When Be and Hf co-doped wurtzite GaN (8.33% and 8.33% of cation sites, respectively) (stress-free, one quasi-random Ga40Be4Hf4N48 cell) is calculated with r2SCAN (remark: not checked against measurements), the piezoelectrically stiffened longitudinal sound velocity along the c axis is 7.43 km/s. We ran r2SCAN on wurtzite Zn0.67Mg0.33O with Na on 8.33% of the cation sites and compensating vacancies on 4.17% of the O sites (stress-free, one quasi-random Zn28Mg16Na4O46 cell) (remark: not checked against measurements) and found that its piezoelectrically stiffened longitudinal sound velocity along the c axis is 6.42 km/s.